Calculated properties

Task: estimate the HSE result for Y₂C₃N₆ [No. 12] (-3% biaxial strain parallel to (001)).
Answer: lowest Γ-point phonon frequency excluding acoustic modes (imaginary reported as negative) 117.2 cm-1